At the RPBE//r2SCAN+rVV10 level, the reaction O-BCl2* + H2O → O-BCl(OH)* + HCl (co-reactant's ligand exchange; following O-H* + BCl3 → O-BCl2* + HCl; the grafted B is bonded to one O and one OH of the surface) on amorphous InGaZnO4 with an areal OH density of 6.9 groups/nm² (in-plane supercell area 1.16 nm²) (remark: r2SCAN+rVV10 missed its lab check on barriers; one patch of a glass that a learned potential made; the barrier may be largely the molecule's release from another site; the saddle covers only part of the step; the saddle may be that of another motion) shows an Ea (relative to the adsorbed state) of 0.34 eV, an energy of the transition state above the separated reactants of -0.01 eV and an Ea,overall incl. desorption (largest energy increase from any state to a later one) of 0.56 eV.
At the rev-vdW-DF2//r2SCAN+rVV10 level, the reaction Al(CH3)3(g) + H* → Al(CH3)2* + CH4(g) (exchange with a surface group; the two bonds swap partners) at a surface Si atom at a step's edge on stepped H-terminated 4H-SiC(000-1) surface with bilayer-high steps (in-plane supercell area 2.62 nm²) (remark: not checked against measurements) shows an Ea (relative to the adsorbed state) of 1.75 eV, an energy of the transition state above the separated reactants of 1.08 eV, a backward barrier from the adsorbed products of 1.39 eV and an Ea,overall incl. desorption (largest energy increase from any state to a later one) of 1.75 eV.